crystal & space group & system & functional & remark & on-site force constant of Ca along the softest direction [eV/Å²] & middle eigenvalue of the on-site force-constant matrix of Ca [eV/Å²] & maximum principal value of the onsite force-constant tensor Φ$_{ii}$ of the calcium atom [eV/Å²] \\
\hline
4H-SiC & P6$_3$mc, hexagonal & substitutional calcium on the carbon site (Ca$_\text{C}$), 4H, h-site C, charge +3, 1 unpaired electron, off-site relaxation of Ca & r²SCAN & rough, as its electronic state depends on the k-points & 5.1 & 14.3 & 21.2 \\